DFT results

[DFT (PBEsol)] intermetallic Ta4Mo (100) in I4/m, 18.2 Å slab: density of electronic states g(E) within roughly 0.2 eV on either side of the Fermi level = 1.005 states/eV per atom